Computed values

Formula	Symmetry	Functional	Result
LaEuZr2O7	Imma	r²SCAN	me* 25.00 mₑ
La2Ni3ZnP4	P-4m2	r²SCAN	unscreened plasma energy of the conduction electrons 2.92 eV; smallest principal Drude plasma energy ħω_p 2.58 eV; lowest-energy plasmon 16.46 eV; solar absorptance αs (opaque) 50 %; VLT (10 nm film) 28 %; width of the energy range where the principal components of Re ε differ in sign 0.00 eV